Computed values

VTa in No. 65 by OFR2 => E_f 0.09 eV/atom
MoPdSe4 in No. 14 by BEEF-vdW => E_f -0.22 eV/atom
Ag2CaSnS4 in I-42m by LAK (remark: doubtful: it includes the strain energy of another functional's geometry) => E_f -0.89 eV/atom
ZnGa2SnN4 in I-42m by PBEsol => E_f -0.30 eV/atom
GaAuBi2 in R3m by rSCAN (remark: doubtful: it includes the strain energy of another functional's geometry) => E_f 0.11 eV/atom
MgCu2SnSSe3 in No. 8 by PET-OMat-S (machine-learned potential) => E_f -0.54 eV/atom
MgHfSiO5 in No. 15 by LDA => E_f -3.36 eV/atom
Mg2SnSiP4 in No. 82 by r2SCAN => E_f -0.47 eV/atom
GaAl2P2Sb in I-4m2 by rSCAN => E_f -0.45 eV/atom
HfV5C3N3 in No. 156 by PBEsol (remark: doubtful: two programs disagree under PBEsol) => E_f -0.80 eV/atom
LuNi4Au in No. 216 by LDA => E_f -0.44 eV/atom
GdTeCl in No. 129 by PBEsol => E_f -1.87 eV/atom
Zr2Pt2S2Te5Se in No. 8 by PBEsol (remark: doubtful: it includes the strain energy of another functional's geometry) => E_f -0.68 eV/atom
In3Al2AsN2P2 in No. 8 by r2SCAN => E_f -0.39 eV/atom
SrMg3La2 in No. 123 by r2SCAN => E_f -0.10 eV/atom
TiNbCN in I-4m2 by BLYP (remark: doubtful: it includes the strain energy of another functional's geometry) => E_f -1.07 eV/atom
Sn5CdS6 in No. 12 by r2SCAN => E_f -0.46 eV/atom
Mg2Pd3Sn in No. 164 by r2SCAN+D3(BJ)-ATM => E_f -0.71 eV/atom
BaSrMg4Cu4 in No. 65 by PET-OMat-S (machine-learned potential) => E_f -0.08 eV/atom
Sc3Pd2Mg3Si in No. 189 by PET-OMAD-S (machine-learned potential) (remark: doubtful: it relaxed to a cell whose proportions differ from the given one's by over 8%) => E_f -0.52 eV/atom
NbTiSi in No. 139 by optB88-vdW (remark: doubtful: it includes the strain energy of another functional's geometry) => E_f -0.57 eV/atom
HgMg3STe3 in No. 38 by vdW-DF2 => E_f -0.85 eV/atom
WSn2S2Se4 in No. 156 by HSE06 (remark: doubtful: it includes the strain energy of another functional's geometry) => E_f -0.25 eV/atom
TiPtCu in P4/nmm by N12 => E_f -0.53 eV/atom
CrMn2Si in Fm-3m by r2SCAN+rVV10 (remark: doubtful: it includes the strain energy of another functional's geometry) => E_f -0.14 eV/atom
CaPbO2S in No. 99 by SevenNet-l3i5 (machine-learned potential) => E_f -1.46 eV/atom
YAgGe2S4 in No. 10 by r2SCAN => E_f -0.81 eV/atom
HfCu4Ga in F-43m by revTPSS => E_f -0.15 eV/atom
A15 Ti3Pd by r2SCAN+rVV10 (remark: doubtful: it includes the strain energy of another functional's geometry) => E_f -0.35 eV/atom
Sc3Ni2Zn in No. 123 by BLYP => E_f -0.52 eV/atom
Mg3CuAl3Ge2 in No. 189 by r2SCAN => E_f -0.19 eV/atom
Ca4MgTe2S3 in No. 44 by revTPSS (remark: doubtful: it includes the strain energy of another functional's geometry) => E_f -1.82 eV/atom